Compound & Space group & Method & Remark & Result & measured \\
\hline
KNaLi12S7 & No. 174 & r2SCAN+rVV10 & - & magnetic moment 0.00 μB per atom & - \\
PdSnS & No. 198 & HSE & - & calculated direct band gap 0.70 eV & - \\
TlPb2InS4 & Cmmm & r2SCAN+rVV10 & without LO-TO splitting & highest optical phonon frequency at Γ 263 1/cm & - \\
LiIn2SbSe2 & No. 119 & r2SCAN+rVV10 & - & heat of formation -0.71 eV per atom & - \\
Sr2La2Sb3 & No. 82 & PBEsol, Reuss's bound at 300 K & - & Reuss-averaged bulk modulus at 300 K (PBEsol) 43.7 GPa & - \\
Ir3Zn2Ge & No. 164 & PBEsol, quasi-harmonic to first order & - & mean linear thermal expansivity at 300 K calculated with the PBEsol functional 9.9 ppm/°C; mean linear CTE (300–1000 K, PBEsol) 10.3 ppm/°C; PBEsol Grüneisen parameter γ at 300 K 2.47; thermal pressure coefficient αK_T at 300 K (PBEsol) 7.21 MPa/K & - \\
Tb2CdTl3 & No. 156 & a learned potential, at 300 K with vibrations, on a structure that the potential relaxed and DFT didn't & - & MLIP atomic volume at 300 K with phonon contributions 25.55 Å^3/atom & - \\
chalcopyrite-type ZnGeP2 & - & r2SCAN+rVV10 & - & electron DOS mass 1.08 m₀; m*_e along the lightest axis 0.31 m₀; effective electron mass m_n* in the direction of largest mass 0.47 m₀; energy of the next band above the CBM at the same k-point, relative to the CBM 0.38 eV; hole DOS mass 0.52 m₀; hole effective mass in the lightest direction 0.36 m₀ & hole mass 0.5 m_e (chalcopyrite) \\